reaction Co(iPr-amd)2* → Co(CH3CH(CH2)NC(CH3)NCH(CH3)CH3)(iPr-amd)* + H* on Co(0001), iPr-amd: N,N'-diisopropylacetamidinate
functional: r2SCAN+rVV10//rev-vdW-DF2
remark: this method puts whole depositions too far uphill; its magnetic state may differ from rev-vdW-DF2's; may be bound too weakly, as this method favours another spin
reaction energy with each species adsorbed separately: -0.60 eV

reaction Rh(acac)(CO)2* → Rh(acac)(CO)* + CO* on Rh(111), acac: acetylacetonate
functional: harmonic transition-state theory on r2SCAN+rVV10//rev-vdW-DF2
remark: the same calculation in rev-vdW-DF2 missed its lab check on barriers; the slab's lower magnetic state isn't used
log10 of the rate constant of the forward reaction in s⁻¹ at 200 °C: 10.6
log10 of the rate constant of the forward reaction in s⁻¹ at 300 °C: 11.1
log10 of the rate constant of the forward reaction in s⁻¹ at 400 °C: 11.4
log10(k_rev/s⁻¹) at 300 °C, per site at unit coverages: 9.9
log₁₀ of the surface reaction probability per collision from the gas phase at 300 °C: 0.0

MeCpH adsorbed on Si-terminated PtSi(011) (axes b < a < c), MeCpH: 1-methylcyclopentadiene
functional: rev-vdW-DF2
remark: this method missed its lab check
adsorption energy E_ads (negative = bound): -2.18 eV
formation energy (reference species: CH4(g), H2(g)): 4.29 eV

zirconium trialuminide (Al3Zr) (space group I4/mmm), tungsten atom occupying an aluminum lattice site, Al 4d site, D0_23 structure
functional: r2SCAN
remark: not checked against measurements
formation energy relative to the most stable W site in the extreme Al-rich limit, where a native defect has zero formation energy: 2.68 eV
formation energy relative to the most stable W site in the extreme Zr-rich limit, where a native defect has zero formation energy: 0.10 eV
ΔEf relative to the most stable W site (midpoint chemical potentials): 0.81 eV

gas-phase dissociation SnF4(NMe3)⁻ → SnF3(NMe3)⁻ (as loosely held pieces) + F
functional: ωB97M-V//ωB97X-D3(BJ)
remark: not checked against measurements
dissociation energy (T = 0 K): 3.00 eV

aqueous Si(OH)2F-OSi(OH)3 + OH⁻ reaction (Si–O cleavage, SiO2 cluster model), 1 further explicit water, etchant at 1 mol/L, an alternative to the lowest path found, associative path
functional: PBE0-D3(BJ)/SMD//B3LYP-D4
remark: this method missed its lab check; with so few waters the separated reactants lie too high, so the etchant seems too reactive
largest free energy barrier at 25 °C measured from the reactants or any preceding minimum: 48.4 kJ/mol

amorphous Ta2O5 with a surface OH concentration of 4.7 per nm², reaction O-H* + AlMe2Cl → O-AlMeCl* + CH4 (first ligand exchange), 1.27 nm² surface cell
functional: r2SCAN+rVV10
remark: not checked against measurements; includes a rearrangement after desorption; one patch of a glass that a learned potential made
product desorption energy: -0.69 eV

hydroxylated m-HfO2(001) (7.6 bridging OH nm⁻²), reaction O-H* + O-HfCl3* → (O)2HfCl2* + HCl (later ligand exchange; following O-H* + HfCl4 → O-HfCl3* + HCl; the grafted Hf is bonded to two O and one OH of the surface; one surface proton has also moved), 1.06 nm² surface cell
functional: ωB97M-V//r2SCAN+rVV10
remark: not checked against measurements
reaction energy to separated products at the most favourable site found: 1.72 eV

MoCl4* → MoCl3* + Cl* on Mo(110) precovered with 8.0 Cl/nm², surface cell area 1.12 nm²
functional: harmonic transition-state theory on rev-vdW-DF2
remark: this method missed its lab check on clean surfaces' barriers; the layer rearranges into a higher form than its reference, and a lower one may exist; an adsorbed state may be short-lived; the barrier may be far too high, as the path may not begin at the reactant's lowest pose; may be too fast, as any rise to the separated fragments isn't counted
log10 of the rate constant of the forward reaction in s⁻¹ at 200 °C: 8.1
log10 of the rate constant of the forward reaction in s⁻¹ at 300 °C: 8.9
log10 of the rate constant of the forward reaction in s⁻¹ at 400 °C: 9.5

gaseous ReO2F2, name: difluorodioxorhenium
functional: ωB97X-D3(BJ)
Hirshfeld charge q(Re): 0.91 e
charge on each oxygen atom by Hirshfeld partitioning: -0.26 e
charge on each fluorine atom by Hirshfeld partitioning: -0.20 e
Hirshfeld spin on Re: 0.78
Hirshfeld spin population on each O atom: 0.02
Hirshfeld spin population on each F atom: 0.09

cyclo[C(CH2CH3)CH2CH2CH2CH]_ads → cyclo[C(CH2CH3)CH2CH2CHCH]_ads + H_ads at the iridium (111) surface
functional: rev-vdW-DF2
stretched C-H bond length in the TS geometry (bond breaking): 1.49 Å
magnitude of the imaginary frequency at the transition state in the rigid-slab approximation: 690 cm^-1
Q_ads^TS (Bader, net): -0.03 e
zero-point energy contribution to the forward activation barrier: -0.13 eV

Al-doped Si3Ge (P-4m2, 6.25% of Ge sites substituted, 7.5×10²⁰ cm⁻³), ordered alloy phase, periodic dopants in the neutral charge state, undoped r2SCAN lattice vectors, spin-orbit effects omitted
functional: TASK on r2SCAN geometries
remark: the same calculation in HSE06 missed its lab check
free-hole optical mass m_opt: 0.322 m_0
intraband plasma frequency: 1.80 eV

thermal atomic layer deposition of Al3Ta from sequential pulses of Ta((CH3)3CN)(N(CH3)2)3 and Al(C2H5)3 on the Al-terminated Al3Ta(110) surface, doses: 10 Pa for 2 s then 100 Pa for 10 s, with 5 s purges
functional: a mean-field microkinetic model on rev-vdW-DF2 (worse than guessing on published processes)
remark: this model missed its lab check; growth from the precursor alone may be false; the model has no sink for the precursor's carbon, so any that stays limits growth; no growth of Al3Ta, with solid AlN favoured; that may be false, as this functional puts deposition too far uphill; the co-reactant alone keeps depositing its own metal; not yet steady
net Al deposition per ALD cycle at 200 °C: 0.00 atoms/nm²
net Ta deposition per ALD cycle at 200 °C: 0.00 atoms/nm²

amorphous Ta30Si45N25 (a-Ta30Si45N25), melt-quench model, fixed atomic positions
functional: LDA + Kubo-Greenwood on PBEsol geometries
remark: the same calculation in r2SCAN missed its lab check on glasses; such Si-rich glasses come out far too low; a learned potential made the glass
residual resistivity ρ0: 262 μΩ-cm

ZrO2 in the polar orthorhombic phase (space group Pca2_1, No. 29) with uncompensated V_O on 3.12% of O sites, (111) film, ε_biaxial = 0%, Zr32O62 per cell
functional: r2SCAN+rVV10
mean Bader net atomic charge on zirconium: 2.61 e
mean Bader net atomic charge on oxygen: -1.35 e

amorphous In-Ga-Zn-O (In:Ga:Zn = 1:2:1), Ga atom (neighbours O at 1.78, 1.79 and 1.89 Å; nearest metal Zn at 2.73 Å; 1.83 Å from the defect) at an O vacancy holding one H (charge 0; as H on metal; the missing O was bonded to 1 In and 2 Ga; nearest metals In at 1.5 Å, Ga at 1.8 Å, Zn at 2.3 Å, Ga at 2.8 Å and Zn at 3.7 Å)
functional: r2SCAN
remark: not checked against measurements; a learned potential made the glass; this method's Ga and In couplings were 30 to 70% too small in two measured radicals; the isotropic part lacks core polarization; this form is never the stable one in HSE06
⁶⁹Ga isotropic hyperfine coupling constant: 442 MHz
⁶⁹Ga principal hyperfine coupling (smallest in magnitude): 392 MHz
principal ⁶⁹Ga hyperfine coupling constant of intermediate magnitude: 398 MHz
⁶⁹Ga hyperfine principal value (largest in magnitude): 535 MHz